InAlN2 (R3m) by DFT (PBEsol) => lowest optical phonon at the zone centre (negative if imaginary) 62.96 cm⁻¹
Ba2TiOS3 (Immm), on the lattice of Ba2HfOS3 by r²SCAN+D3(BJ) => lowest optical phonon at the zone centre (negative if imaginary) -508.4 cm⁻¹
Hf4O (Pm-3m) by DFT-LDA => lowest optical phonon at the zone centre (negative if imaginary) 118.5 cm⁻¹
Cr3W5 (Im-3m) by HSE06 hybrid DFT => lowest optical phonon at the zone centre (negative if imaginary) 108.9 cm⁻¹
chalcopyrite CuAlSe2 (I-42d), -2% biaxial strain in the (100) plane by DFT (PBEsol) => lowest optical phonon at the zone centre (negative if imaginary) 56.43 cm⁻¹
B20 CoSi (P2_13) by PET-OMat-S (machine-learned potential) => lowest optical phonon at the zone centre (negative if imaginary) 180.3 cm⁻¹
Mn4CP (I422) by HSE06 hybrid DFT (remark: doubtful: it relaxed to a cell whose proportions differ from the given one's by over 8%) => lowest optical phonon at the zone centre (negative if imaginary) -374.0 cm⁻¹
HfTaVSi6 (P2) by PET-OMAD-S (machine-learned potential) => lowest optical phonon at the zone centre (negative if imaginary) 110.7 cm⁻¹
TiCuZnSn (Pmmm) by HSE06 hybrid DFT => lowest optical phonon at the zone centre (negative if imaginary) 86.19 cm⁻¹
TaNb2Au6In3 (Cmmm) by r2SCAN meta-GGA => lowest optical phonon at the zone centre (negative if imaginary) 59.38 cm⁻¹
Mg3Cd2ZnS6 (P3m1) by r2SCAN meta-GGA => lowest optical phonon at the zone centre (negative if imaginary) 31.54 cm⁻¹, mean lattice thermal conductivity at 300 K 8.589 W/(m K), lattice thermal conductivity across the c axis at 300 K 10.80 W/(m K), mean lattice thermal conductivity at 300 K with a single isotope of each element 8.899 W/(m K)
KSrRhF6 (P312) by PET-MAD-S 1.6 (machine-learned potential) => lowest optical phonon at the zone centre (negative if imaginary) -66.04 cm⁻¹
La2CoRh2Ni (C2/m), +0.8% uniaxial strain along [010] by DFT (PBEsol) => lowest optical phonon at the zone centre (negative if imaginary) 86.81 cm⁻¹
NaCuC2 (P4/mmm), +1% uniaxial strain along [100] by DFT (PBEsol) => lowest optical phonon at the zone centre (negative if imaginary) 93.07 cm⁻¹
Pb2HgSeTe2 (P1) by HSE06 hybrid DFT => lowest optical phonon at the zone centre (negative if imaginary) 30.32 cm⁻¹
CaIn2O4 (Fd-3m) by DFT (PBEsol) => lowest optical phonon at the zone centre (negative if imaginary) 90.25 cm⁻¹, mean electronic relative permittivity 4.074, long-wavelength refractive index (mean over directions) 2.018, birefringence (extraordinary less ordinary index) 0.000